DD-r²SCAN gives interstitial B in α-quartz SiO2 (P3221) (in its lowest form at each charge) (remark: a doubtful state; not checked against measurements) a (3+/1+) charge transition level above the VBM of 4.37 eV, a pressure derivative of the (+3/+1) level position above the valence-band maximum of 95 meV/GPa and a pressure derivative of the (+3/+1) level depth below the conduction-band minimum of 34 meV/GPa.
PBEsol ΔSCF on r²SCAN geometries gives a boron substitutional neighboring a germanium substitutional in diamond cubic elemental silicon (Fd-3m, No. 227) (charge -1, atom: Si with 1 B at 2.07 Å and 3 Si at 2.38 to 2.39 Å, 2.1 Å from the defect) (remark: such values missed their lab check; one k-point can split like atoms by about 0.3 eV; the frozen core may make Si's shifts 10 to 20% too large) a ΔBE(Si 2p) vs. defect-free bulk of -0.30 eV.
r²SCAN-D4//ωB97X-D3(BJ) predicts that the gas-phase dissociative ionization e⁻ + MoCl4(NCMe) → MoCl4⁺ + MeCN + 2 e⁻ (NCMe: acetonitrile) (remark: not checked against measurements) has a thermodynamic threshold energy at 0 K of 9.41 eV.
DFT (r2SCAN) predicts that the (111) coherent twin boundary in GaP (gallium(III) phosphide) (F-43m, No. 216) (rotational twin, εxx = εyy = +2% (x, y in the twin plane)) (remark: not checked against measurements) has a fault energy per unit area of 29.7 mJ/m².
r²SCAN+rVV10 gives initially adsorbate-free monoclinic HfO2(-111) after uptake of 6.9 HBr per nm² (in-plane supercell area: 1.31 nm2) (remark: a rebuilt layer, which a real surface needn't reach) an initial mean Bader charge of surface O later bonded to 2 added H of -1.25 e and a mean net atomic charge (Bader) after modification, surface O with 2 added H neighbors of -1.26 e.
r²SCAN + a Boltzmann size-effect model gives B20 PdAl (orientation-averaged, single crystal, diffuse surface scattering (p = 0)) (remark: not checked against measurements; its bulk resistivity comes from a calculation that missed its lab check; leaves out conduction by topological surface states) a 295 K resistivity of a square nanowire, 5 nm × 5 nm cross-section of 49.3 μΩ·cm, a 295 K resistivity of a square nanowire, 10 nm × 10 nm cross-section of 31.3 μΩ·cm, a 295 K resistivity of a square nanowire, 20 nm × 20 nm cross-section of 22.0 μΩ·cm and a 295 K resistivity of a square nanowire, 50 nm × 50 nm cross-section of 16.4 μΩ·cm.
HSE06 on r²SCAN geometries predicts that the twin lamella with a thickness of 3d (d = interplanar spacing) on (111) in GaSb (gallium(III) antimonide) (F-43m, No. 216) (upper and lower faces combined) has a potential energy offset for electrons across the fault, cation-face side minus anion-face side of -0.016 eV.
B2GP-PLYP-D3(BJ)//ωB97X-D3(BJ) gives the gas-phase dissociative ionization e⁻ + AlH(NMe3) → Al(NMe3) + H⁺ + 2 e⁻ (remark: not checked against measurements) a thermodynamic threshold energy at 0 K of 16.61 eV.
RPBE gives 11 atomic planes of Ta-terminated cubic (rock-salt) TaN(111) sandwiched between two bcc W(110) electrodes (bottom-up layer order, 6:5:6 surface meshes in the common cell, largest strain 1.3%, in-plane misorientation of close-packed rows 19° between layers 1 and 2 and 19° between layers 2 and 3) (remark: the same calculation in r2SCAN missed its lab check; an idealized interface) a work of adhesion between the TaN and the upper W of 4.87 J/m2.
ωB97M-V/SMD//B3LYP-D4 with 12 explicit outer waters plus a DLPNO-CCSD(T) correction found without them predicts that the reaction [CrO3(OH)]⁻ + H2O2 ⇌ [CrO2(O2)(OH)]⁻ + H2O in aqueous solution (ligand, in any protonation state: peroxide) (remark: not checked against measurements, and ωB97M-V/SMD's mean absolute error on binding constants is 1.8 log units; a large T1 diagnostic) has a log Keq at 25 °C of 3.3.
r²SCAN-D4//ωB97X-D3(BJ) gives gaseous GaMe2(OAc) (name: (acetato)dimethylgallium) (remark: not checked against measurements; the ion is at best metastable) an adiabatic electron affinity (anion optimises to a rearranged structure) of -0.07 eV and a vertical detachment energy (VDE) of the structurally rearranged anion of 1.81 eV.
optB88-vdW//rev-vdW-DF2 predicts that Si-precovered Mo(321) (16.2 Si per nm²) with adsorbed H2 (periodic surface cell of 1.11 square nanometres) (remark: the same calculation in rev-vdW-DF2 missed its lab check on clean surfaces; it may split as it lands; it binds differently on the clean surface) has an E_ads − E_ads(clean surface), positive if weaker of 0.32 eV.
DFT (r2SCAN) gives an In atom (neighbours O at 2.02, 2.08 and 2.11 Å; H at 1.82 Å; nearest metal Ga at 2.96 Å; 1.82 Å from the defect) at an O vacancy holding one H (charge +1; as H on metal; the missing O was bonded to 2 In, 1 Ga and 1 Zn; nearest metals In at 2.1 Å, In at 2.2 Å, Ga at 2.2 Å, Zn at 2.6 Å and Zn at 3.6 Å) in amorphous InGaZnO_x (In/Ga/Zn molar ratio 1/3/2) (remark: not checked against measurements; a learned potential made the glass; without the cell's charged background, about 0.2 eV higher per unit of positive charge; with the core hole its sign may differ) an initial-state chemical shift of the In 1s binding energy from its mean in the defect-free film of 0.67 eV and an initial-state In 1s core-level binding energy shift relative to the same atom in the defect-free structure of 0.42 eV.
rev-vdW-DF2 gives CCHCHC/Ni(111) (remark: this method missed its lab check) a formation energy referenced to gas-phase CH4 and H2 of 4.78 eV.
ωB97M-V//PBE0-D3(BJ) predicts that the gas-phase reaction P(tBu)3 → P(tBu)2 + tBu has a bond dissociation enthalpy (BDE) at 298 K of 229.6 kJ mol⁻¹, a ΔG_rxn at 298 K and 1 bar of 159 kJ mol⁻¹, a ΔG_rxn at 500 K and 1 bar of 112 kJ mol⁻¹ and a ΔG_rxn at 700 K and 1 bar of 66 kJ mol⁻¹.
optB88-vdW//r²SCAN+rVV10 gives SiHCl3 adsorbed on hydrogen-passivated Si0.5Ge0.5(100)-(2×1) surface with a single H on every dimer atom (1.22 nm² periodic slab model) (remark: not checked against measurements; one random arrangement of the alloy) a ΔE_ads for the molecularly adsorbed state (negative = stable) of -0.42 eV.